CHCuN7 (P212121) | r2SCAN+rVV10 shifted to the HSE06 gap | refractive index extrapolated to infinite wavelength: 1.88 | ε_∞: 3.54 | refractive index at 589 nm: 1.96 | zero-frequency electronic birefringence Δn(0): 0.422 | 589 nm birefringence: 0.497 | Abbe number: 12
orthorhombic Y12Ni5Ga intermetallic (Immm, no. 71) | r²SCAN | compression modulus: 59 GPa
hexagonal Hf3C2As (P63/mmc, no. 194) | r²SCAN | mean Bader charge on hafnium atoms: 1.93 e | mean Bader charge on carbon atoms: -2.17 e | mean Bader charge on arsenic atoms: -1.43 e
trigonal CsMnIO6 (P312, no. 149) | r2SCAN shifted to the HSE06 gap | direct absorption edge (α = 1 μm⁻¹): 4.19 eV | calculated absorption onset relative to the band gap: 0.11 eV | direct absorption edge (α = 10 μm⁻¹): 4.68 eV | direct absorption coefficient at 589 nm: 0.00 per μm | ideal solar cell efficiency η (thickness L = 0.5 μm, direct absorption): 0.0 %
triclinic cesium lead scandium bromide CsPb2ScBr8 (P-1, no. 2) | r2SCAN+rVV10 | mean Bader charge on cesium atoms: 0.87 e | mean Bader charge on lead atoms: 1.20 e | mean Bader charge on scandium atoms: 1.92 e | mean Bader charge on bromine atoms: -0.65 e
Sr2Co2Ge2N (C2/m) | r²SCAN | minimum cobalt–nitrogen bond distance d_min: 1.77 Å | minimum cobalt–germanium bond distance d_min: 2.36 Å | minimum strontium–nitrogen bond distance d_min: 2.73 Å
tetragonal ordered LaMg0.5Zn1.5Ag2 (P-4m2, no. 115) | r²SCAN | unscreened free-electron (Drude) plasma energy: 4.96 eV | smallest eigenvalue of the unscreened plasma frequency tensor: 4.71 eV | lowest plasmon energy ħω_pl: 10.24 eV | quasi-static Q_LSPR (−ε_1/ε_2) at 633 nm: 0.91 | solar absorptance α_s (opaque): 29 % | luminous transmittance of a 10 nm thick film: 39 %
tetragonal hafnium aluminum silicide Hf4AlSi (I422, no. 97) | r²SCAN | formation enthalpy: -0.56 eV atom⁻¹
MnCu4Ga (Cmmm) | r²SCAN | electron occupation of the 4p subshell per gallium atom: 3.0 | DOS-weighted average of E − E_F over occupied Ga 4p states: -3.92 eV
trigonal CdNiIO6 (P-31c, no. 163) | HSE | calculated E_g^dir: 2.50 eV | calculated band-gap energy (incl. SOC): 2.34 eV
orthorhombic Sc3Sb2Se (Immm, no. 71) | r²SCAN | electron occupation of the 4p subshell per selenium atom: 4.8 | DOS-weighted average of E − E_F over occupied Se 4p states: -4.82 eV
La2IrPd3Si4 (P-4m2) | r²SCAN | mean Bader charge on lanthanum atoms: 1.59 e | mean Bader charge on iridium atoms: -1.43 e | mean Bader charge on palladium atoms: -1.03 e | mean Bader charge on silicon atoms: 0.34 e
cubic ordered Mg0.75Zn0.25S (P-43m, no. 215) | r²SCAN | magnesium electric field gradient (V_zz): 0.32 ×10²¹ V/m² | asymmetry parameter of the electric field gradient at Mg: 0.00 | magnitude of the Mg quadrupole coupling constant: 1.55 MHz | highest pure quadrupole resonance frequency of magnesium: 0.466 MHz | zinc electric field gradient (V_zz): 0.00 ×10²¹ V/m² | sulfur electric field gradient (V_zz): 4.19 ×10²¹ V/m²
tetragonal ScNi4Sn6 intermetallic (I-42m, no. 121) | r²SCAN | position of the reflectivity dip: 400 nm | reflectivity at the bottom of the spectral dip: 50 %
orthorhombic Ti2Cu4Zn intermetallic (Immm, no. 71) | r²SCAN | mean Bader charge on titanium atoms: 1.04 e | mean Bader charge on copper atoms: -0.33 e | mean Bader charge on zinc atoms: -0.75 e
triclinic C20H20N4O18Tb2 (P-1, no. 2) | r2SCAN+rVV10 | elastic stiffness constant C44: 10.4 GPa | elastic stiffness constant C55: 8.1 GPa | elastic stiffness constant C66: 15.3 GPa | elastic stiffness constant C14: -1.9 GPa | elastic stiffness constant C15: -0.9 GPa | elastic stiffness constant C16: 4.7 GPa
orthorhombic C6H2Cl4InN2S4 (Cmcm, no. 63) | r2SCAN+rVV10 | sulfur electric field gradient (V_zz): 19.9 ×10²¹ V/m² | asymmetry parameter of the electric field gradient at S: 0.36 | magnitude of the S quadrupole coupling constant: 33.3 MHz | highest pure quadrupole resonance frequency of sulfur: 17.0 MHz
hexagonal yttrium cobalt silicide YCo6Si6 (P6/mmm, no. 191) | r²SCAN | Re ε_r at 633 nm wavelength: 0.09 | imaginary part of the dielectric constant at a wavelength of 633 nm: 10
tetragonal TiMn2Co5 intermetallic (I4/mmm, no. 139) | r²SCAN | modulus of rigidity: 95.1 GPa | Young's modulus (Y): 235 GPa | Poisson's ratio ν: 0.23 | density ρ: 7.84 g cm⁻³ | bulk modulus B: 147 GPa | universal anisotropy: 0.44
tetragonal ZrNiAu intermetallic (I4mm, no. 107) | r²SCAN | CIE L*: 76 | redness (a*): 0.00 | b*: 0.00 | colour coordinate C* (CIELAB): 0.00
FrIn(SeO4)2 (P-3) | r²SCAN | effective mass of conduction electrons within the a–b plane: 0.52 m₀ | electron effective mass along the c axis: 0.81 m₀
orthorhombic lithium manganese hydride Li2MnH5 (Pmn21, no. 31) | r2SCAN shifted to the HSE06 gap | a-axis refractive index at 589 nm: 2.16 | RI at 589 nm (along b): 3.07 | refractive index n_c at 589 nm: 2.78
monoclinic potassium lithium scandium sulfide KLi2Sc3S6 (C2/m, no. 12) | r²SCAN | minimum scandium–sulfur bond distance d_min: 2.53 Å | minimum lithium–sulfur bond distance d_min: 2.59 Å | minimum potassium–sulfur bond distance d_min: 2.92 Å
HfPd9In2 (P4/mmm) | r²SCAN | ρλ figure of merit along the worst transport axis: 28.3 ×10⁻¹⁶ Ω m²
Fe(SO4)F (P-1) | r2SCAN+U shifted to the HSE06 gap | n (λ = 589 nm, E at 43° to c): 1.75 | index of refraction at 30° to the b-axis for a wavelength of 589 nm: 1.81 | index of refraction at 589 nm along a principal axis tilted 42° from a: 1.84
tetragonal Mg3CoPt12 intermetallic (P4/mmm, no. 123) | r²SCAN | V/N: 15.0 Å³ per atom
rhombohedral strontium lanthanum phosphide SrLa2P (R3m, no. 160) | r2SCAN+rVV10 | minimum lanthanum–phosphorus bond distance d_min: 2.92 Å | shortest Sr–Sr bond length: 4.16 Å
alpha-vanadium oxysulfate | r2SCAN+U+rVV10 | opposite-spin valence band edge below the VBM: 1.34 eV | spin splitting between the conduction band edges: 0.77 eV
Hf2NiAs (P21/m) | r²SCAN | interband imaginary permittivity ε″ at 3 eV: 13 | interband imaginary permittivity ε″ at 5 eV: 12
Nd3Cu4Sn4 (Immm) | r²SCAN | elastic stiffness constant C44: 46.1 GPa | elastic stiffness constant C55: 55.0 GPa | elastic stiffness constant C66: 65.4 GPa
La5Sn3C (P63/mcm) | r²SCAN | mean local plus induced spin moment per Sn atom: 0.14 μ_B | mean local plus induced spin moment per C atom: 0.06 μ_B
hexagonal manganese cobalt arsenide MnCoAs (P-62m, no. 189) | r²SCAN | optical reflectivity R at 450 nm: 52 % | optical reflectivity R at 550 nm: 51 % | optical reflectivity R at 633 nm: 52 % | optical reflectivity R at 650 nm: 52 %